First-principles data

Y2Si2O7 glass, one triplet O2 molecule, at one cell's bottleneck, in a ring of 2 Y, 3 Si and 5 O atoms, centred 1.61 Å from the nearest atom of the undisturbed glass, closest contact O to O 2.32 Å / r2SCAN on r2SCAN+rVV10 geometries (remark: not checked against measurements; a learned potential made the glass; bonds of the glass change; the search can miss sites where the gas takes an electron or reacts; a lower path may be missing) / barrier to permeation (highest point of the easiest path through the glass, relative to the free gas): 3.40 eV / barrier to diffusion (highest point of the easiest path through the glass, relative to the lowest site): 3.09 eV
ZnTe, As_{Zn}, charge state +1, free-carrier scattering neglected, defect concentration 1 × 10²⁰ cm⁻³ / HSE06 (partly with r2SCAN force constants) + T-matrix and Boltzmann transport (remark: the same calculation in r2SCAN missed its lab check on dopants that give free carriers; the defect's scattering is probably a little low; from a small supercell, whose images affect the defect strongly) / lattice thermal conductivity at 200 K: 11.1 W/(m K) / lattice thermal conductivity at 400 K: 6.48 W/(m K) / lattice thermal conductivity at 600 K: 4.52 W/(m K)
monoclinic ZrO2 in P21/c, Li_{Zr}, charge -2, spin 1/2, about C1 symmetry, nucleus: Zr with 7 O at 2.05 to 2.27 Å, 4.77 Å from the atom with the most spin / HSE06 (remark: this charge is never the stable one) / quadrupole coupling eQVzz/h of ⁹¹Zr: -25.7 MHz / field-gradient asymmetry η: 0.40 / net spin on the atom (in its Voronoi cell): 0.001 electrons
amorphous Ta2O5 surface with OH at an areal density of 4.7 nm⁻², Si atom (in C5H16NSi, which has no bond to the surface; bonded to 3 C and N) of reacted SiMe3(NMe2) (turned into C5H16NSi (with H from the slab, with no bond to the surface)), surface coverage 0.79 nm⁻² / r2SCAN+rVV10 (remark: one small patch, and a learned potential made the glass; the surface is metastable, as it has a lower form; other products may be lower) / shortest bond length Si-C: 1.84 Å / longest bond length Si-C: 1.86 Å / bond length Si-N: 1.85 Å / height above the adsorbate-free surface's top heavy atom: 0.5 Å
adsorbed CH3CH(CH3)OH on Ir(111) bearing 1.9 preadsorbed 1,1,1,5,5,5-hexafluoroacetylacetonate (hfac) groups per nm², 1.61 nm² cell, hfac: hexafluoroacetylacetonate / RPBE//rev-vdW-DF2 (remark: the same calculation in rev-vdW-DF2 missed its lab check on clean surfaces) / adsorption energy (negative if bound): 0.73 eV
ZrHfO4 in Pc, C_{O}-Ti_{Hf} associate, polar orthorhombic phase, Hf and Zr in alternate (001) planes, charge -1, spin 1/2, on the O site with 2 Hf and 1 Zr at a mean 2.11 Å, about C1 symmetry, nucleus: Hf with 6 O at 2.04 to 2.27 Å and 1 C at 2.25 Å, 2.25 Å from the atom with the most spin / r2SCAN on HSE06 geometries (remark: hardly checked against measurements for such a metal; this charge is never the stable one; the isotropic part lacks core polarization) / isotropic ¹⁷⁷Hf hyperfine coupling a: -10.6 MHz / axial ¹⁷⁷Hf hyperfine coupling b (A∥ = a + 2b): 0.73 MHz
the aqueous equilibrium [Ti(H2O)6]³⁺ + C5H7O2⁻ ⇌ [Ti(C5H7O2)(H2O)4]²⁺ + 2 H2O, ligand, in any protonation state: acetylacetonate / ωB97M-V/C-PCM//B3LYP-D4 with no outer waters (remark: the same calculation in ωB97M-V/SMD missed its lab check) / log10 of the binding constant at 25 °C: 33.6
SrF2(111), reaction Sr* + CO(g) → Sr(CO)* at a top Sr atom (originally bonded to 7 F), 1.29 nm² cell / r2SCAN+rVV10 (remark: not checked against measurements) / reaction energy of the ligand's uptake: -0.22 eV
CH3CH2OH* dissociation into CH3CHOH* + H* on the Ru(0001) surface at an acac coverage of 2.5 nm⁻², 1.59 nm² cell, acac: acetylacetonate / harmonic transition-state theory on rev-vdW-DF2 (remark: this method missed its lab check on clean surfaces' barriers) / log10 of the forward rate constant in s⁻¹ (200 °C): 4.5 / log10 of the forward rate constant in s⁻¹ (300 °C): 5.9 / log10 of the forward rate constant in s⁻¹ (400 °C): 7.0 / log10 of the backward rate constant in s⁻¹ (300 °C, per site at unit coverages): 5.7
non-crystalline Ga-Zn oxide of metal composition Ga:Zn = 1:1, O atom (bonded to 3 Ga and 1 Zn; 3.49 Å from the defect) at an O vacancy holding one H (charge +1; as H on metal; the missing O was bonded to 1 Ga and 3 Zn; nearest metals Zn at 1.9 Å, Zn at 1.9 Å, Ga at 2.0 Å, Zn at 2.4 Å and Zn at 3.7 Å) / r²SCAN (remark: not checked against measurements; a learned potential made the glass; without the cell's charged background, about 0.2 eV higher per unit of positive charge; with the core hole its sign may differ) / initial-state O 1s binding-energy shift (relative to its element's mean in the defect-free film): -0.04 eV / initial-state O 1s binding-energy shift (relative to the same atom without the defect): 0.11 eV
NbC in Fm-3m, Ga migration by the vacancy mechanism, on Nb's site, paired with a vacancy of Nb / optB86b-vdW on r2SCAN geometries (remark: the same calculation in r2SCAN missed its lab check) / activation energy of diffusion at a fixed vacancy concentration: 4.40 eV
amorphous In-Zn oxide (In:Zn = 2:1), O atom (bonded to 3 In and 1 Zn at 2.01 to 2.23 Å), defect-free, quenched sample 4 / r2SCAN with semicore states (remark: such values missed their lab check; a learned potential made the glass) / quadrupole coupling C_Q of ¹⁷O: 2.24 MHz
gaseous tert-butanol (tBuOH), O atom (bonded to H and C), isolated-molecule calculation / all-electron r2SCAN ΔSCF on r2SCAN+rVV10 geometries / core-level O 1s binding-energy shift (relative to O bonded to 2 H in gaseous H2O): -1.60 eV
TiN in Fm-3m, Ga_{Ti}, chemical potentials bounded by the elemental phases or spontaneous vacancy formation, competing compounds not considered / r²SCAN (remark: not checked against measurements) / solution energy (Ti-rich, Ga from bulk Ga): 3.47 eV / solution energy (N-rich, Ga from bulk Ga): 1.26 eV
zircon (ZrSiO4), N_{i} / DD-RSH-CAM (remark: a lower state may be missing; the guest may have taken a host atom's site; this method missed its lab check) / transition level above valence band (-1/-3): 5.57 eV / transition level below conduction band (-1/-3): 2.43 eV
4H-SiC, Be_{Si}-Mg_{Si} associate, Si_k–Si_k site pair, M(q = -2) = 0 μ_B, M(q = -3) = 1 μ_B, with the q = -3 state metastable / HSE06 (remark: the spin is unsure; the pair isn't bound at some charges; such values missed their lab check) / emission width at 0 K (electron capture at charge -2): 0.50 eV / emission width at 0 K (hole capture at charge -3): 0.33 eV
ethanol/Cu(110) adsorption system with a clean substrate surface, molecularly adsorbed at 0.93 per nm² / r2SCAN+rVV10 (remark: this method missed its lab check) / adsorption energy (negative if bound): -0.87 eV
clean monoclinic HfO2 (-111) surface, reaction H2 → H* + H* (dissociative adsorption), 1.31 nm² supercell / r2SCAN+rVV10 (remark: charges from the smooth valence density) / Bader charge of the reacting Hf atom at the transition state: 2.62 e / Bader charge of the reacting O atom at the transition state: -1.24 e
amorphous Al2O3 with a surface fluorine density of 7.2 nm⁻², intact adsorbed hexafluorobutadiene, surface coverage 0.90 nm⁻² / r2SCAN on r2SCAN+rVV10 geometries (remark: one small patch, and a learned potential made the glass; the surface is metastable, as it has a lower form) / shift of the vacuum level by the adsorbate (relative to the adsorbate-free surface): -0.62 eV
Si at the Σ13 (431)[-111] symmetric tilt grain boundary in bcc W, substituting on the most open W site, one solute atom per 1.02 nm² / r²SCAN (remark: this method missed its lab check) / segregation energy from a substitutional site in bulk W (negative if bound): -0.24 eV
MgO, Li_{Mg}-N_{O} associate, charge +1, spin 1/2, about C1 symmetry, nucleus: Mg with 5 O at 2.04 to 2.12 Å and 1 N at 2.32 Å, 2.32 Å from the atom with the most spin, mean of 2 alike / PBEsol on HSE06 geometries (remark: this charge is never the stable one) / quadrupole coupling eQVzz/h of ²⁵Mg: 5.43 MHz / net spin on the atom (in its Voronoi cell): 0.025 electrons
A-La2O3, Hf_{La}-V_{La} associate, charge 0, on the O site with 4 La at 2.37 to 2.45 Å, atom: Hf with 6 O at 2.04 to 2.23 Å, part of the defect / PBEsol ΔSCF on r2SCAN geometries (remark: such values missed their lab check, which had only other elements; the frozen core may make Hf's shifts 10 to 20% too large) / core-level Hf 4f binding-energy shift (relative to Hf on La's site at charge +1): -0.14 eV
bare beta-Ga2O3(010), reaction TiCl4 → TiCl3* + Cl* (dissociative adsorption), 1.37 nm² surface cell / rev-vdW-DF2//r2SCAN+rVV10 (remark: r2SCAN+rVV10 missed its lab check on barriers; a higher saddle may lie on the way; a lower path may exist; other bonds change too; the saddle covers only a later part of the step) / activation barrier (from the start of the path): 0.03 eV / transition-state energy (relative to the separated reactants): -2.88 eV
GaAs (F-43m) with Cl replacing 3.12% of the As atoms (6.9×10²⁰ cm⁻³), periodic array of neutral dopants, at the undoped r2SCAN lattice, lowest competing form, site symmetry 3m / r²SCAN (remark: not checked against measurements) / energy relative to the preferred form with site symmetry mm2: 0.35 eV / mean nearest-neighbor distance of Cl: 2.672 Å / shortest nearest-neighbor distance of Cl: 2.550 Å / longest nearest-neighbor distance of Cl: 3.039 Å / displacement of Cl from the lattice site: 1.01 Å